Crystal & Symmetry & Case & Functional & Remark & Lattice thermal conductivity κ$_{L}$ at 200 K [W/m·K] & Lattice thermal conductivity κ$_{L}$ at 400 K [W/m·K] & Lattice thermal conductivity κ$_{L}$ at 600 K [W/m·K] \\
\hline
cubic diamond (C) & - & H at a substitutional site (H$_\text{C}$), neutral, 1 unpaired electron, H relaxed off the site, 1e20 defects/cm³ & PBEsol (partly with r²SCAN force constants) + T-matrix and Boltzmann transport & the same calculation in r2SCAN missed its lab check; leaves out scattering by the defect's spin or reorientation; from a small supercell, whose images affect the defect strongly & 932 & 444 & 386 \\
3C-SiC & F-43m & interstitial Ta, charge +3, no free-carrier scattering, 1e20 defects/cm³ & PBEsol (partly with r²SCAN force constants) + T-matrix and Boltzmann transport & the same calculation in r2SCAN missed its lab check on dopants that give free carriers; the defect's scattering is probably a little low; may not be converged in the phonon mesh; from a small supercell, whose images affect the defect strongly; rough, as a distortion around the defect is nearly unstable & 120 & 89.5 & 72.5 \\
baddeleyite-type HfO$_{2}$ & - & Be atom occupying a Hf lattice site (Be$_\text{Hf}$), charge -2, Be relaxed off the site, like an interstitial beside a vacancy, no free-carrier scattering, 1e20 defects/cm³, averaged over directions & HSE06 (partly with r²SCAN force constants) + T-matrix and Boltzmann transport & the same calculation in r2SCAN missed its lab check on dopants that give free carriers; the defect's scattering is probably a little low; the host's anharmonic force constants fit less well than usual & 13.9 & 7.79 & 5.59 \\
beta-Si$_{3}$N$_{4}$ & - & Se atom occupying a N lattice site (Se$_\text{N}$), 2c (on the threefold axis) N site, charge +1, no free-carrier scattering, 1e20 defects/cm³, averaged over directions & r²SCAN + T-matrix and Boltzmann transport & this method missed its lab check on dopants that give free carriers; the defect's scattering is probably a little low; this method makes the pure crystal's conductivity far too high & 119 & 68.4 & 48.9 \\
cubic In$_{2}$O$_{3}$ & - & C atom occupying an O lattice site (C$_\text{O}$), charge +4, C relaxed off the site, like an interstitial beside a vacancy, no free-carrier scattering, 1e20 defects/cm³ & r²SCAN + T-matrix and Boltzmann transport & this method missed its lab check on dopants that give free carriers; the defect's scattering is probably a little low; the change in the bonds probably reaches beyond the atoms calculated; rough, as an atom is too loosely held to be harmonic & 12.2 & 6.87 & 5.04 \\
ZnO & - & C atom occupying an O lattice site (C$_\text{O}$), neutral, 2 unpaired electrons, 1e20 defects/cm³, averaged over directions & HSE06 (partly with r²SCAN force constants) + T-matrix and Boltzmann transport & the same calculation in r2SCAN missed its lab check; leaves out scattering by the defect's spin or reorientation; the change in the bonds probably reaches beyond the atoms calculated; from a small supercell, whose images affect the defect strongly & 46.3 & 25.2 & 17.0 \\
GaAs & - & Mo atom occupying a Ga lattice site (Mo$_\text{Ga}$), charge +1, 2 unpaired electrons, no free-carrier scattering, 1e20 defects/cm³ & HSE06 (partly with r²SCAN force constants) + T-matrix and Boltzmann transport & the same calculation in r2SCAN missed its lab check on dopants that give free carriers; the defect's scattering is probably a little low; leaves out scattering by the defect's spin or reorientation; from a small supercell, whose images affect the defect strongly & 48.0 & 25.6 & 17.3 \\
cubic BN & - & Fe interstitial (Fe$_\text{i}$), charge +2, no free-carrier scattering, 1e20 defects/cm³ & HSE06 (partly with r²SCAN force constants) + T-matrix and Boltzmann transport & the same calculation in r2SCAN missed its lab check on dopants that give free carriers; the defect's scattering is probably a little low; from a small supercell, whose images affect the defect strongly; rough, as a distortion around the defect is nearly unstable & 226 & 206 & 197 \\
AlSb & - & B atom occupying a Sb lattice site (B$_\text{Sb}$), charge -2, no free-carrier scattering, 1e20 defects/cm³ & HSE06 (partly with r²SCAN force constants) + T-matrix and Boltzmann transport & the same calculation in r2SCAN missed its lab check on dopants that give free carriers; the defect's scattering is probably a little low & 38.4 & 22.3 & 16.0 \\
GaN & - & As atom occupying a N lattice site (As$_\text{N}$), neutral, 1e20 defects/cm³, averaged over directions & HSE06 (partly with r²SCAN force constants) + T-matrix and Boltzmann transport & the same calculation in r2SCAN missed its lab check & 187 & 98.5 & 69.4 \\
Si & - & Al at a substitutional site (Al$_\text{Si}$), charge -1, no free-carrier scattering, 1e20 defects/cm³ & r²SCAN + T-matrix and Boltzmann transport & this method missed its lab check on dopants that give free carriers & 227 & 98.8 & 62.9 \\
zinc-blende GaP & F-43m & O on P's site, charge -1, no free-carrier scattering, 1e20 defects/cm³ & HSE06 (partly with r²SCAN force constants) + T-matrix and Boltzmann transport & the same calculation in r2SCAN missed its lab check on dopants that give free carriers; the defect's scattering is probably a little low; from a small supercell, whose images affect the defect strongly & 55.2 & 31.2 & 22.6 \\
cubic BAs & F-43m & interstitial Na, charge +1, no free-carrier scattering, 1e20 defects/cm³ & r²SCAN + T-matrix and Boltzmann transport & this method missed its lab check on dopants that give free carriers & 250 & 142 & 109 \\
alpha-Al$_{2}$O$_{3}$ & R$\bar{3}$c, #167 & Si interstitial (Si$_\text{i}$), charge +4, no free-carrier scattering, 1e20 defects/cm³, averaged over directions & HSE06 (partly with r²SCAN force constants) + T-matrix and Boltzmann transport & the same calculation in r2SCAN missed its lab check on dopants that give free carriers; the defect's scattering is probably a little low & 43.8 & 20.1 & 13.9 \\
monoclinic Ga$_{2}$O$_{3}$ & - & Ti atom occupying a Ga lattice site (Ti$_\text{Ga}$), octahedral Ga site, charge +1, no free-carrier scattering, 1e20 defects/cm³, averaged over directions & HSE06 (partly with r²SCAN force constants) + T-matrix and Boltzmann transport & the same calculation in r2SCAN missed its lab check on dopants that give free carriers; the defect's scattering is probably a little low; the change in the bonds probably reaches beyond the atoms calculated & 25.6 & 11.3 & 7.39 \\
zinc-blende AlP & - & Sb atom occupying a P lattice site (Sb$_\text{P}$), neutral, 1e20 defects/cm³ & HSE06 (partly with r²SCAN force constants) + T-matrix and Boltzmann transport & the same calculation in r2SCAN missed its lab check & 62.0 & 36.1 & 25.8 \\